TiAl5 in C2/m by HSE → calculated VBM–CBM gap 0.00 eV
CoSn2I6 in C2/m, #12 by rVV10 → incompressibility 17 GPa
K2Al2Se3Te in C2 by HSE → calculated VBM–CBM gap 3.52 eV
SrAg2S2 in I41/amd, #141 by GGA-PBEsol → electron effective mass 0.23 mₑ
TaAu in P4/nmm by HSE → cell volume per atom 17.6 Å3/atom
NbW in Cmmm, #65 by GGA-PBEsol → cell volume per atom 16.4 Å3/atom
AgInSe2 in R-3m, #166, ε_biax = +1.5% in the (11-20) plane, all other strains zero by MACE-MPA-0 (machine-learned potential) → minimum optical phonon frequency ω_min at the Γ point (imaginary modes negative) 28.97 1/cm
CdBiS2Br in C2/m by r²SCAN → minimum optical phonon frequency ω_min at the Γ point (imaginary modes negative) 31.20 1/cm, mean electronic dielectric constant ε∞ 7.383, zero-frequency electronic refractive index (directional average) 2.717
Pt4Mg3In5 in P-43m, #215 by rev-vdW-DF2 → calculated VBM–CBM gap 0.00 eV
Rb3TlCl4 in I4/mmm, #139, -1.5% biaxial strain parallel to (100) by rev-vdW-DF2 → energy relative to the unstrained structure 2.580 meV/atom, ⟨σ∥⟩ (tension positive) -0.818 GPa
SrAl2Te2Se2 in Pnc2 by LDA → calculated VBM–CBM gap 2.04 eV
NaZrRhSn in F-43m, #216 by MACE-MPA-0 (machine-learned potential) → cell volume per atom 18.2 Å3/atom
WRu3 in P63/mmc, #194 by GGA-PBEsol → cell volume per atom 13.9 Å3/atom
TiAl in Pmma by HSE → density of electronic states g(E) within roughly 0.4 eV on either side of the Fermi level 0.604 states/eV per atom
LaFeCoP2 in I-4m2 by r²SCAN → minimum optical phonon frequency ω_min at the Γ point (imaginary modes negative) 117.0 1/cm
SrMg2PtGe in I4mm, #107 by GGA-PBEsol → ρλ figure of merit for basal-plane transport 22.82 10⁻¹⁶ Ω m², ρλ along the c-axis 10.34 10⁻¹⁶ Ω m², isotropic Poisson ratio (VRH) 0.308, vL (polycrystal) 4.004 km s⁻¹, polycrystalline shear wave velocity 2.107 km s⁻¹, Debye temperature (elastic) 249.9 K
ordered BeZn0.5Cd0.5Se2 in Pm, #6 by r²SCAN+D3(BJ)-ATM → cell volume per atom 20.8 Å3/atom
ordered InP0.4Sb0.6 in Imm2, #44 by r²SCAN → ΔEf -0.26 eV/atom
TiTaMnNi in F-43m, #216 by HSE (remark: doubtful: a missing or small moment may come from starting with too little spin, or none) → elastic stiffness constant C44 83.42 GPa
Au2AsPSe8 in P1, #1 by PET-OMat-S+D3(BJ) (machine-learned potential) → ΔEf 0.06 eV/atom
scheelite LaNbO4 by r²SCAN → total (electronic + ionic) dielectric constant 16.8 [experiment: LaNbO4 (phase not stated): static permittivity = 19.3 (ceramic, sintered at 1250 C)]
Ba2ScBiO6 in R-3, #148 by WC (remark: doubtful) → mh* (harmonic average over directions) 1.352 mₑ
ZrWGe in P-62m, #189 by r²SCAN → cell volume per atom 17.4 Å3/atom
LiAsSe2 in R3m, #160 by GGA-PBEsol → elastic stiffness constant C44 -0.15 GPa